DFT-r2SCAN predicts that Mg2CdZn2Se5 (R3m) has a mean electron mass of 0.15 m_e.
DFT-HSE06 gives SrAg2SiSTe3 (No. 8) (fixed BaAg2SiSTe3 cell) (remark: without LO-TO splitting) a top optical phonon of 500 cm-1.
SOGGA gives CaPtSi2 (No. 194) (remark: without LO-TO splitting) a top optical phonon of 344 cm-1.
DFT-r2SCAN predicts that KLaSe2 (P63/mmc) has a density of 4.278 g/cm³, a mean distance to the nearest neighbour of 3.119 Å, a lattice constant a of 4.425 Å, a lattice constant c of 15.38 Å and a mean distance from the Se site to its 3 nearest neighbours of 3.032 Å.
HISS gives NiPd3In2 (No. 164) (fixed NiCu3In2 cell) a calculated band gap of 0.0 eV.
TM predicts that TiVInC (No. 186) has a calculated band gap of 0.0 eV.
mTASK predicts that ordered Mg1.5Hg0.5MnS3 (No. 156) (remark: not the ground state) has a net moment of 0.8 μB/atom.
DFT-PBEsol predicts that MgCd3SeTe3 (Pmm2) has an energy of formation of -0.6 eV/atom.